Computed values

[transition-state theory on rev-vdW-DF2//r2SCAN+rVV10 (no better than guessing on published processes)] clean TiN(100) vs. a-Al2O3 with 7.2 OH/nm², initial uptake of MoOCl4 after the inhibitor butanal (100 Pa; a layer with a one-molecule gap in each cell wherever it stays), gas-phase precursor at a pressure of 10 Pa (remark: this method missed its lab check on sticking probabilities; first steps on ideal surfaces, not a film's selectivity; one patch of a glass that a learned potential made; the slab has a lower form; this approach missed its lab check on selectivity; uptake on Al2O3 is rough; uptake on TiN(100) is rough): log10 of the uptake rate on TiN(100) over that on Al2O3 (250 °C) = 0.0